Calculated properties

| compound | space group | case | method | remark | result |
|---|---|---|---|---|---|
| CuIr2Sc3 | Cmmm | - | r²SCAN | - | lattice parameter along the a axis 4.595 angstrom; b-axis length 13.81 angstrom; lattice parameter c 3.158 angstrom; density 9.661 g/cm3; average nearest-neighbor distance 2.783 angstrom; shortest nearest-neighbor distance 2.779 angstrom |
| Bi2In6Ni(10-10) slab | P-62m | 13.8 Å thick film | HSE | - | theoretical energy band gap 0.00 eV |
| Pt3Ir4Fe2 | C2/m | - | PBEsol+SOC | not the ground state | N(E) within ~0.4 eV of EF 1.101 states/eV per atom; maximum local spin moment 2.628 μ_B; magnitude of the largest atomic orbital magnetic moment 0.101 μ_B |
| Ga2Fe2S5 | - | In-for-Fe substitution (InFe) in a sheet, sublattice concentration 1/8 | LDA | not the ground state; doubtful: the cells may be in different spin or electronic states, so their differences needn't come from the stated change | N(E) within ~0.4 eV of EF 0.592 states/eV per atom |
| Ge4SSe3 | Cmc21 | sheet, 1 layer | r²SCAN+rVV10 | doubtful: it relaxed to a cell whose proportions differ from the given one's by over 8% | me* 0.27 m0 |
| Sc5SbTe4 | I4/m | Se substituting for Te, 1 in 12 | GGA-PBEsol | - | energy of substitution -1.04 eV |
| β-bismuth niobate | - | Gd-for-Nb substitution (GdNb) (site 2 of 2), sublattice concentration 1/4 | GGA-PBEsol | - | total magnetization of the cell 7 μ_B; maximum local spin moment 6.742 μ_B |
| GaTa4B(101) slab | P4/mcc | 9.6 Å thick film | r²SCAN | - | average nearest-neighbor distance 2.382 angstrom; separation of the film's two opposite outermost atomic planes 8.283 angstrom; shortest nearest-neighbor distance 2.029 angstrom |
| Al4Ga3AgSr2 | P-4m2 | Cd-for-Ag substitution (CdAg), sublattice concentration 1/4 | r²SCAN | - | lattice parameter along the a axis 4.372 angstrom; lattice parameter c 11.16 angstrom; mean dopant–neighbour distance over the 4 closest atoms 2.712 angstrom; ΔV_atom/V_atom 0.615 % |
| Au2Ta3 | I4/mmm | - | HSE | - | N(E) within ~0.4 eV of EF 0.456 states/eV per atom |
| ZrScTe | P4/nmm | - | mBEEF | - | N(E) within ~0.4 eV of EF 0.657 states/eV per atom |
| Lu4Y4C3N | C2/m | - | BEEF-vdW | - | N(E) within ~0.4 eV of EF 0.707 states/eV per atom |
| InTi2N MAX phase | - | Br-for-N substitution (BrN), sublattice concentration 1/8 | SG4 | - | N(E) within ~0.4 eV of EF 0.586 states/eV per atom |
| ordered HfSi0.5Ge0.5O4 | I-4m2 | - | SevenNet-0 (machine-learned potential) | - | single-crystal elastic constant C44 79.78 GPa; VRH Poisson's ratio 0.310; polycrystalline P-wave velocity 6.769 km/s; transverse wave speed cT in a polycrystalline solid 3.551 km/s; Debye temperature (elastic) 525.0 K |
| GaCoGe(100) slab | P4/nmm | 5.9 Å thick film | LDA | - | WF 4.95 eV |
| ZnMg2S3 | Cc | Cu-for-Zn substitution (CuZn), sublattice concentration 1/6 | r²SCAN | - | total magnetization of the cell 1 μ_B; maximum local spin moment 0.470 μ_B |
| ordered PbS0.2Se0.4Te0.4 | C2/m | - | HSE | - | theoretical energy band gap 0.86 eV |
| In3NAsSb | Cm | - | HSEsol | - | volume 24.9 Å³ per atom |
| alpha-thorium tetrachloride(001) slab | - | 12.8 Å thick film | r²SCAN | - | specific surface energy 0.27 J/m² |
| Cu2Ni3La | P6/mmm | neutral Cu vacancy (VCu), cell size N_atoms = 36 | WC | - | N(E) within ~0.4 eV of EF 0.724 states/eV per atom |
| SnPb3S4 | P2_1/m | neutral Pb vacancy (VPb) (site 3 of 3), cell size N_atoms = 32 | GGA-PBEsol | doubtful | total magnetization of the cell 0.204 μ_B; maximum local spin moment 0.039 μ_B |
| Ti4MgCa3O12 | Pm | - | GGA-PBEsol | - | volume 10.8 Å³ per atom |
| Ga2Te2BrI | Cm | neutral Br vacancy, 36-atom cell | PBEsol+D3(BJ) | - | total magnetization of the cell 1 μ_B; maximum local spin moment 0.436 μ_B |
| K5CsS6 | Amm2 | - | r²SCAN | - | density 2.245 g/cm3; average nearest-neighbor distance 2.671 angstrom; lattice parameter along the a axis 5.985 angstrom; b-axis length 15.06 angstrom; lattice parameter c 8.547 angstrom; average distance d_avg from K to the 6 nearest atoms 3.242 angstrom |
| In2PdZr | P4/mmm | neutral antisite Zr on the Pd sublattice (ZrPd), 32-atom simulation cell, with respect to the elemental phases | PET-OMat-S (machine-learned potential) | - | defect formation enthalpy ΔHf 1.31 eV |
| Al2CuAg2(010) slab | Imm2 | 3.8 Å thick film | r²SCAN | doubtful | N(E) within ~0.2 eV of EF 0.330 states/eV per atom |
| PdPt3Fe4 | P-1 | - | r²SCAN | - | volume 13.9 Å³ per atom |
| Zn2Au2LaBa | P-3m1 | Ga-for-Zn substitution (GaZn), sublattice concentration 1/8 | r²SCAN | - | N(E) within ~0.4 eV of EF 0.693 states/eV per atom |
| AlNiCo2 | P4/mmm | Cd-for-Al substitution (CdAl), sublattice concentration 1/8 | r²SCAN | - | energy of substitution 2.33 eV |
| Ga5FeRu4 | P4/mmm | - | GGA-PBEsol | - | formation energy per atom -0.27 eV atom⁻¹ |
| PdPtSi(010) slab | Amm2 | 9.3 Å thick film | GGA-PBEsol | doubtful: the cells may differ in a second way, such as a distortion that only some of them made, so their differences needn't come from the stated change | WF 4.88 eV |
| Mg2Ni3In | P63/mmc | (11-20) surface, 7.6 Å film | LDA | - | WF 4.03 eV |